DFT results

crystal, symmetry, case, functional, remark, ⁷³Ge isotropic HF parameter a [MHz], ⁷³Ge dipolar hyperfine constant T (A∥ = a_iso + 2T) [MHz]
diamond-cubic germanium, -, "antimony-vacancy pair (Sb_Ge–V_Ge), at the measured lattice, charge 0, spin 1/2, about Cs symmetry, nucleus: Ge with 3 Ge at 2.45 Å and 1 Sb at 2.66 Å, 6.06 Å from the atom with the most spin", r2SCAN on HSE06 geometries, the isotropic part lacks core polarization, -15.1, -1.79
rutile GeO2, P42/mnm, "N on O's site next to N on O's site, charge -1, spin 1/2, about C1 symmetry, nucleus: Ge with 5 O at 1.89 to 1.90 Å and 1 N at 1.92 Å, 1.92 Å from the atom with the most spin", HSE06 hybrid DFT, the isotropic part lacks core polarization, 15.7, 0.43
zinc-blende SiGe, -, "substitutional silver on the silicon site (Ag_Si), an ordered alloy, charge -2, spin 1/2, about C1 symmetry, nucleus: Ge with 3 Si at 2.37 to 2.39 Å and 1 Ag at 2.49 Å, with the most spin", r2SCAN on HSE06 geometries, the isotropic part lacks core polarization, -77.1, -13.0
hexagonal lanthanum oxide, P-3m1, "germanium-oxygen pair (Ge_La–O_i), charge +2, spin 1/2, about C1 symmetry, nucleus: Ge with 4 O at 1.76 to 1.81 Å, part of the defect, 2.79 Å from the atom with the most spin", DD-PBE0 on HSE06 geometries, the isotropic part lacks core polarization, 1.54, -0.03